{"compound": "tetragonal Rh3Ni3Ag2Al8", "space_group": "P4/mmm, #123", "system": "constrained to the Rh3Ni3Cu2Al8 lattice", "method": "r2SCAN", "theoretical VBM–CBM gap [eV]": 0.00}